formula; case; method; remark; result
reaction Mo(EtCp)2* → Mo(cyclo[C(CH2CH2)CHCHCHCH])(EtCp)* + H* on Mo(110); -; r2SCAN+rVV10//rev-vdW-DF2; the same calculation in rev-vdW-DF2 missed its lab check; activation barrier from the adsorbed reactant 0.80 eV
O-transfer step from adsorbed CH2CO to the Ru(10-15) surface, CH2CO* → CH2C* + O*; -; RPBE//rev-vdW-DF2; -; "activation barrier from the adsorbed reactant 0.45 eV; energy of the transition state relative to the gas-phase reactant -0.82 eV"
the reaction N2H4* → NH2NH* + H* on Rh(111) precovered with 4.0 Cl per nm²; 1.01 nm² cell; r2SCAN+rVV10//rev-vdW-DF2; "the same calculation in rev-vdW-DF2 missed its lab check on clean surfaces' barriers; the slab's lower magnetic state isn't used"; "activation barrier from the adsorbed reactant 1.10 eV; reverse activation barrier from the separately adsorbed products 1.08 eV; energy of the transition state less that on the clean surface, both relative to the gas 0.10 eV"
reaction Ni(tmeda)Cl2* → Ni(CH3N(CH3)CH2CHN(CH3)CH3)Cl2* + H* on Al/Ni-terminated NiAl(110) precovered with 6.1 Cl per nm²; 1.64 nm² cell, tmeda: tetramethylethylenediamine; rev-vdW-DF2; "this method missed its lab check on clean surfaces' barriers; the layer rearranges into a higher form than its reference, and a lower one may exist; the search may have missed a lower arrangement of the layer"; "activation barrier from the adsorbed reactant 2.28 eV; energy of the transition state relative to the gas-phase reactant 0.45 eV; energy of the transition state less that on the clean surface, both relative to the gas -0.10 eV"
elementary step NH2NH* + * → NH2* + NH* on Ir(211); -; RPBE//rev-vdW-DF2; -; activation barrier from the adsorbed reactant 0.44 eV
Al(CH3CH(CH2)CH3)(acac)* → Al(CH3CH(CH2)CH3)* + acac* on Al/Sc-terminated Al3Sc(111); acac: acetylacetonate; RPBE//rev-vdW-DF2; DFT didn't follow the whole path; activation barrier from the adsorbed reactant 0.50 eV
H-transfer step from adsorbed CH3CHCH to the Ni(111) surface, CH3CHCH* → CH3CCH* + H*; -; optB88-vdW//rev-vdW-DF2; the same calculation in rev-vdW-DF2 missed its lab check; activation barrier from the adsorbed reactant 0.37 eV